Computed values

Formula & Space group & Case & Functional & Result \\
\hline
double perovskite LiLa₂TaO₆ & - & - & GGA-PBEsol & static dielectric constant 30.1 \\
NbPt2Al3 & Pmc21 & Pd substituting for Pt (9-fold site), 25% Pd & LAK & density of states within about 0.4 eV of the Fermi level 0.378 states/eV per atom \\